DFT results

Np2O2S [P-3m1, no. 164] | r²SCAN | conduction-band effective mass parallel to the ab plane: 1.9 mₑ | m_e* along c: 4.2 mₑ
Mg3NpO6 [R-3] | r²SCAN | conduction-band effective mass parallel to the ab plane: 24 mₑ | m_e* along c: 25 mₑ
Cr2O(PO4) [C2/c, no. 15] | r2SCAN+U | electron effective mass m_e* along the b direction: 1.9 mₑ | m_e* (10° from [100]): 1.9 mₑ | electron effective mass along a direction 10° from the reciprocal axis c*: 15 mₑ
HfTiO4 (hafnium titanate) [P1, no. 1] | r²SCAN | effective electron mass at 5° to the a* axis: 2.8 mₑ | electron effective mass m_e* (5° off the b-axis): 36 mₑ